DFT results

r²SCAN gives Li$_3$Mo$_2$N$_4$ in R$\bar{3}$m an average volume per atom of 9.1 Å3/atom.
r²SCAN predicts that Pb4MgSeS4 in I4/m has a r2SCAN-calculated ε$_{inf}$ of 11.40.
HSE06 predicts that CsLaS$_2$ in R$\bar{3}$m has a calculated min. direct gap of 3.53 eV and a calculated energy gap including spin-orbit interaction of 3.27 eV.
r²SCAN gives the (010) face of ZnSiSbAs in Cc a surface energy per unit area of 0.65 J/m2.
r2SCAN+rVV10 predicts that TaOCl2 in C2/m has an average volume per atom of 19.9 Å3/atom.
Boltzmann equation in r2SCAN gives MnPt$_3$O$_8$ in P2/m an off-diagonal fraction κ$_{OD}$/κ$_L$ at 300 K (BTE, r2SCAN) of 0.46 % and a r2SCAN Boltzmann-equation mean phonon linewidth relative to frequency at 300 K of 0.54 %.
HSE06 predicts that Ba$_3$ScSbTeS$_3$ in P$\bar{3}$ has a calculated min. direct gap of 1.40 eV.
HSE06 predicts that HgGa$_2$S$_2$ in R$\bar{3}$m has a calculated min. direct gap of 1.23 eV.
vdW-DF-cx predicts that ReNBr$_2$ in Imm2 has a ΔE$_f$ of -0.09 eV atom⁻¹.
HSE06 predicts that Mg$_6$ZrS$_8$ in Fm$\bar{3}$m has an average volume per atom of 18.9 Å3/atom.
r2SCAN's bands fitted to HSE06's (with spin-orbit coupling) predicts that Zn$_2$AuGaTe$_4$ in I$\bar{4}$2m (temperature: 600, bands: hse06, carriers: holes, doping: 19) has a SOC-included HSE06 gap of the input bands of 1.02 eV.
r2SCAN+rVV10 gives the (111) surface of MgGaAl2 in P4/mmm a surface energy per unit area of 0.87 J/m2.
r²SCAN predicts that HgZnTe$_2$ in I$\bar{4}$2d has a lattice thermal conductivity along the a axis at 300 K from the Boltzmann transport equation with r2SCAN of 1.03 W m⁻¹ K⁻¹, a lattice contribution to the thermal conductivity along b at 300 K (Boltzmann transport, r2SCAN meta-GGA) of 1.03 W m⁻¹ K⁻¹, a lattice contribution to the c-axis thermal conductivity at 300 K from Boltzmann transport theory at the r2SCAN level of 1.14 W m⁻¹ K⁻¹, a phonon mean-free-path at a normalised accumulated thermal conductivity of 0.5 at 300 K (Peierls–Boltzmann equation, r²SCAN) of 48.3 nm, a mean κ$_{lat}$ at 300 K with no phonon–isotope scattering (r2SCAN phonon BTE) of 1.07 W m⁻¹ K⁻¹ and a four-phonon contribution to the total scattering rate of heat-carrying phonons at 300 K (BTE, r2SCAN) of 29.3 %.
r²SCAN predicts that Ti$_2$InP in P$\bar{6}$m2 has an average volume per atom of 18.4 Å3/atom.
HSE06, on the structure from r2SCANh predicts that Ca3HgTi4O12 in P21/m has an electronic contribution to the relative permittivity at the HSE06 level of 5.33.
r²SCAN predicts that Ti4TaN5 in I4/m has a r2SCAN resistivity of a square wire of width 8 nm at 300 K of 24.3 μΩ·cm.
Boltzmann equation in PET-MAD, on a structure that the potential relaxed and DFT didn't gives Be$_4$S$_5$ in C2/c (temperature: 300) a κ$_C$/(κ$_P$ + κ$_C$) at 300 K (phonon BTE, ML potential) of 0.66 %, a fraction of the scattering of heat-carrying phonons arising from four-phonon (4ph) processes at 300 K in a Boltzmann transport calculation with a machine learning interatomic potential (MLIP) of 5.1 %, a cutoff MFP giving half of the total lattice thermal conductivity at 300 K by the BTE with a machine-learned force field of 84.2 nm, a MLIP lattice thermal conductivity in the a direction at 300 K from the phonon BTE of 56.39 W m⁻¹ K⁻¹, a bb component of the lattice thermal conductivity tensor at 300 K (BTE with MLIP force constants) of 54.30 W m⁻¹ K⁻¹ and a MLIP-based BTE lattice thermal conductivity along c at 300 K of 35.54 W m⁻¹ K⁻¹.
HSE06 predicts that rhombohedral lanthanum chromium oxide (temperature: 600) (remark: without scattering by spins) has a largest eigenvalue of the κ$_l$ tensor at 600 K (HSE06 + BTE) of 2.21 W m⁻¹ K⁻¹, an average isotopically pure lattice thermal conductivity at 600 K (BTE, HSE06) of 1.94 W m⁻¹ K⁻¹, a κ$_{lat}$ (a axis, 600 K, HSE06 BTE) of 1.80 W m⁻¹ K⁻¹, a lattice thermal conductivity along the b axis at 600 K from the Boltzmann transport equation with HSE06 of 1.80 W m⁻¹ K⁻¹ and a κ$_L$ along c at 600 K (HSE06, phonon BTE) of 2.21 W m⁻¹ K⁻¹.
anisotropic Eliashberg theory in r2SCAN predicts that ScTi$_6$B$_4$N$_5$ in R3m has a superconducting transition temperature from anisotropic Eliashberg theory with the r2SCAN functional of 3.3 K.
HSE06 gives LaCo$_3$O$_6$ in Cmcm a calculated min. direct gap of 4.17 eV.
r²SCAN gives the (211) surface of cubic SrMoO3 in Pm-3m a surface energy per unit area of 1.54 J/m2.
r²SCAN predicts that Ta$_7$WGe$_8$As$_8$ in P4mm has a total magnetic moment per atom of 0.00 μ_B/atom.
Boltzmann equation in r2SCAN+rVV10 gives CuCdPt$_2$O$_6$ in Cmmm (temperature: 300) a mode-averaged phonon linewidth normalized by frequency at 300 K in r2SCAN with van der Waals corrections of 0.6 % and an off-diagonal fraction κ$_{OD}$/κ$_L$ at 300 K (BTE, r2SCAN) of 0.47 %.
r2SCAN+rVV10 predicts that CaGa$_2$Si$_2$As$_2$ in R$\bar{3}$m has a highest hole effective mass in any crystal direction of 0.39 m_0, an energy separation to the next band at the valence band maximum of 1.13 eV, a smallest separation ΔE$_{min}$ to the next band for near-edge hole states of 1.03 eV and an energy separation between the VBM and the opposite-spin valence band edge of 0.00 eV.